Cs₂Au (space group #225) by r2SCAN → largest local moment 0.06 μB, μ0M 0.05 T, modulus of the electron spin polarization P(EF) 21 %, energy by which FM order is favored over the best competing order 26 meV per magnetic atom
TiSiO4 (space group Cmmm) by r2SCAN → ΔHf -3.0 eV per atom
Cs₂Y₂W₃O₁₃ (space group #194) by r2SCAN → magnetization M 0.0 Bohr magnetons per atom
NbNBr₂ (space group #44) by r2SCAN+D4 → mass per unit volume 4.51 g cm⁻³, decomposition energy (negative if stable) 283 meV/atom
LiTaO3 (space group R-3c) by HSE06 → ε_inf 4.53, frequency of the softest optical mode at the Brillouin-zone center -166 1/cm, highest zone-centre phonon wavenumber with the longitudinal-optical (LO) correction 931 1/cm [experimental value: LiTaO3 (R3c): electronic permittivity 4.5 (single crystal, in the basal plane, 300 K, infrared reflectivity fit)]
Hg₂Si₂O₅ (space group #5) by r2SCAN, on the structure from HSE06 → ε∞ (r2SCAN) 2.96
Tc₂FeGe (space group #225) by PBE → cell volume per atom 14 Å³ per atom
RhAsS (space group #29) by HSE06 → calculated band gap Eg 1.9 eV [experimental value: RhAsS (phase not stated): band gap 1.2 eV]